First-principles data

formula & space group & system & method & remark & result \\
\hline
amorphous InGaZnO4 (cooled at 270 K/ps) & - & O atom (bonded to 3 In and 1 Zn; 2.47 Å from the defect) at an O vacancy (charge +2; the missing O was bonded to 3 In and 1 Ga; nearest metals In at 2.2 Å, In at 2.3 Å, Ga at 2.3 Å, In at 2.7 Å and In at 3.4 Å) & HSE06 on r²SCAN geometries & such values missed their lab check; a learned potential made the glass; the structure isn't a minimum in HSE06 & ¹⁷O quadrupolar coupling constant C_Q 3.14 MHz \\
hydroxylated α-Al2O3(0001), with 15.3 bridging OH per nm² & - & band of the O-H stretch of hydrogen-bonded OH bonded to two Al (the 4th highest in wavenumber of 4 such; one mode per cell) at the reacting site before the step O-H* + O-MoF5* → (O)2MoF4* + HF (earlier: MoF6 binds at O-H and loses F as HF), 1.4 nm² cell & GGA-PBEsol & - & average length of the stretching bonds 0.988 angstrom \\
cubic NiSi₂ & Fm-3m & jump of one host Ni atom into a neighboring Ni vacancy, jump distance 3.81 Å, fractional displacement (0, 0.5, 0.5) & LAK + a wind-force scattering model & the same calculation in r2SCAN missed its lab check; the real crystal may never be dilute in its defects; may depend on the cell's size; its sign is often wrong in transition metals; the jump passes through an intermediate minimum & electromigration wind-force coefficient K, Z*_wind × ρ, with j parallel to the jump vector (negative = force in the direction of electron flow) -246 μΩ cm \\
cubic Ta & Im-3m & under negative hydrostatic pressure & GGA-PBEsol & not checked against measurements; in r2SCAN an instability sets in before the peak & first-peak true stress of the perfect crystal under hydrostatic tensile loading 38.5 GPa; mean linear engineering strain at peak stress 18 % \\